Calculated properties

When CaB2C2 (P4/mbm) is calculated with HSE06 hybrid DFT, the E_f is -0.33 eV atom⁻¹.
We ran r2SCAN meta-GGA on Sn3Zr3Mg2N (P63/mcm) and found that its mass density is 6.54 g/cm3, its formation energy with respect to competing phases is 88 meV/atom, its E_coh is 4.57 eV atom⁻¹ and its electronic density of states at the Fermi level N(EF) is 0.51 per eV per atom.
When Al14Ca2Sr10O32Te (I-4) is calculated with r2SCAN meta-GGA, the volume per atom is 15.8 Å3/atom.
When ordered In0.75Ga0.25N (I-42m) is calculated with r2SCAN+rVV10, the E_f is -0.25 eV atom⁻¹.
When Ta7Sc4CuO24 (P2) is calculated with HSE06 hybrid DFT, the computed minimum direct energy gap is 2.66 eV, the computed band gap with SOC is 2.46 eV, the mass density is 7.50 g/cm3 and the formation energy with respect to competing phases is 21 meV/atom.
When MgPbAg2S4 (I-4) is calculated with r2SCAN meta-GGA, the volume per atom is 24.6 Å3/atom.
When Ni3Zr8N8S8 (R-3m) is calculated with r2SCAN meta-GGA, the net magnetization is 0.16 μB per atom.
When Sc4ZrN4 (C2/m) is calculated with r2SCAN meta-GGA, the rigidity modulus is 128 GPa and the Young's modulus (Y) is 310 GPa.
We ran r2SCAN meta-GGA on a (410)-oriented PdBaSi surface (P213) and found that its surface energy per unit area is 0.98 J/m².
We ran r2SCAN meta-GGA on Fe9Te8 (P4mm) and found that its rigidity modulus is 18 GPa and its Young's modulus (Y) is 44 GPa.
When BiBa3O5 (P21/c) is calculated with r2SCAN+rVV10, the mass density is 6.66 g/cm3, the formation energy with respect to competing phases is 27 meV/atom and the E_coh is 4.98 eV atom⁻¹.
We ran HSE06 hybrid DFT on MoNb2SiTe6 (Pnma) and found that its computed minimum direct energy gap is 0.80 eV and its computed band gap with SOC is 0.77 eV.
We ran r2SCAN meta-GGA on the (001) surface of Ni5Pt3 (P2/m) (slab: large) and found that its energy of fluorine adsorption with the regularized-restored SCAN (r²SCAN) functional is -0.08 eV.
When La2NF (R-3m) is calculated with r2SCAN meta-GGA, the E_f is -2.28 eV atom⁻¹.
We ran r2SCAN meta-GGA on ReNa2N3 (Cmc21) and found that its mass density is 4.76 g/cm3, its formation energy with respect to competing phases is 26 meV/atom and its E_coh is 4.42 eV atom⁻¹.
When Mg10(CN2)9BrCl (P-3m1) is calculated with r2SCAN+rVV10, the layer exfoliation energy is 16.3 meV Å⁻².